Calculated properties

GGA-PBEsol predicts that Ba2MgO3 (C2/c, no. 15) has a V/N of 17.3 Å³/atom.

GGA-PBEsol predicts that Hf6La7Y (Amm2, no. 38) has a V/N of 27.6 Å³/atom.

AM05 gives FeIn3 (P42/mnm, no. 136) a V/N of 20.4 Å³/atom.

r2SCAN+D3(BJ) gives pseudobrookite-type O5Sc2Ti a V/N of 12.4 Å³/atom.

DFT-LDA predicts that CdZnGe2As4 (I-4) has a V/N of 23.6 Å³/atom.

r²SCAN predicts that InTi5 (Amm2, no. 38) has a V/N of 17.9 Å³/atom.

r2SCAN+D3(BJ) gives AlNZr2 (C2/m, no. 12) a V/N of 16.2 Å³/atom.

PET-OMat-S (machine-learned potential) predicts that Co2Fe3MnSi2 (P-4m2, no. 115) has a V/N of 11.0 Å³/atom.

GGA-PBEsol gives RhSnSr (P4/nmm, no. 129) a V/N of 25.0 Å³/atom.

r²SCAN predicts that PdTa (P4/nmm, no. 129) has a V/N of 16.4 Å³/atom.

SevenNet-l3i5 (machine-learned potential) gives Al4Co5Ga (P4/mmm, no. 123) a V/N of 11.7 Å³/atom.

r2SCAN+D3(BJ) gives TaMoSe3Te (Cm) a V/N of 22.7 Å³/atom.